Calculations on a Zr<sub>5</sub>CN<sub>4</sub>(0 1 0) slab (Immm) (6.9 Å film) with r²SCAN+D3(BJ)-ATM (remark: doubtful) yield a DOS near E<sub>F</sub> (about ±0.2 eV) of 0.234 states/eV per atom. Calculations on a Ce<sub>2</sub>Ni<sub>2</sub>Sn(0 0 1) slab (Immm) (7.7 Å film) with PBEsol yield a DOS near E<sub>F</sub> (about ±0.2 eV) of 2.585 states/eV per atom, a spin polarization near E<sub>F</sub> of 68.61 % and a largest local magnetic moment (spin contribution) of 0.806 μB. With r²SCAN+SOC, we obtain for the (010) surface of Ti6VRh5 (Cmmm) (19.3 Å film) a DOS near E<sub>F</sub> (about ±0.2 eV) of 0.734 states/eV per atom. With r²SCAN, we obtain for CaScSe<sub>2</sub> (P4/mmm) a DOS near E<sub>F</sub> (about ±0.2 eV) of 0.427 states/eV per atom and an average Fermi velocity of 5.515 10⁵ m/s.